Computed values

At the r²SCAN+rVV10 level, Rb2Pb2O5 (space group C2/m) shows a theoretical density of 7.14 g cm⁻³, a decomposition energy (negative if stable) of 30 meV per atom and an E_coh of 3.75 eV atom⁻¹.
At the r²SCAN level, WNiP2 (space group P6_3/mmc, hexagonal) shows a theoretical density of 9.41 g cm⁻³, a decomposition energy (negative if stable) of -49 meV per atom, an E_coh of 5.36 eV atom⁻¹ and a total density of states (TDOS) at EF of 0.24 per eV per atom.